Calculated properties

[transition-state theory on rev-vdW-DF2//r²SCAN+rVV10] methylated amorphous SiO2 (a model of SiOCH), with 2.8 Si-CH3 and 1.4 OH per nm², reaction O-H* + Ru(cymene)(chd) → O-Ru(chd)(cymene·H)* (Ru(cymene)(chd) = (1,3-cyclohexadiene)(p-cymene)ruthenium), 1.45 nm² cell, gas at 10 Pa (remark: this method missed its lab check on sticking probabilities; a lower path may exist; one patch of a glass that a learned potential made; the product can fall back, so it assumes a further step that takes 1 s; the slab may have a lower form; with estimated vibrations): log10 of the net rate per site in s⁻¹ at 150 °C, ignoring competing reactions = -16.6, log10 of the net rate per site in s⁻¹ at 250 °C, ignoring competing reactions = -16.5, log10 of the net rate per site in s⁻¹ at 350 °C, ignoring competing reactions = -16.5, log10 of the net rate per site in s⁻¹ at 450 °C, ignoring competing reactions = -16.5